## RuSiTa (space group P2₁/m)
optPBE-vdW results
DOS near EF (about ±0.4 eV): 0.632 states/eV per atom